formula & theory & interfacial separation [Å] \\
\hline
Ir(001) on NbSi2(11−21) (C40 structure) & r2SCAN+rVV10 & 1.58 \\